Calculated properties

- Bi2NiHfO6 (P21/c): r2SCAN+U+rVV10 magnetic moment 0.00 μB per atom
- FeMoCa (Cmcm): DFT-r2SCAN average volume per atom 23.4 Å3/atom
- NiCrSi$_2$ (C2/m): DFT-r2SCAN ρ$_{calc}$ 5.51 g/cc, E$_{hull}$ (compound itself excluded from the hull) 95 meV per atom, E$_{coh}$ per atom 4.65 eV per atom, electronic density of states at the Fermi level N(E$_F$) 0.41 per eV per atom
- MnPd2Zn (Pmma): DFT-r2SCAN largest atom-resolved magnetic moment 4.10 μ_B, spontaneous magnetization 0.00 T, magnitude of the spin polarization at the Fermi level 0.00 %, energy of the lowest non-ferromagnetic order relative to the ferromagnetic state -25 meV per magnetic atom